Simulation summary

compound  system  method  remark  wave number (harmonic) [cm-1]
α-cristobalite SiO₂(101) with a single-silanol density of 4.9 nm⁻²  band of the scissor of OH2 bonded to La (one mode per cell) at the reacting site after the step La-O-H* + Hf(NMe2)4 → La-O-Hf(NMe2)3* + HNMe2 (earlier: LaCp3 binds at O-H and loses Cp as CpH, then H2O replaces the grafted group's Cp with OH, releasing CpH (twice)), cell covering 1.6 square nanometres  rev-vdW-DF2  such values missed their lab check in r2SCAN+rVV10; other bonds also changed, which the equation doesn't show; the product may have lower forms  1562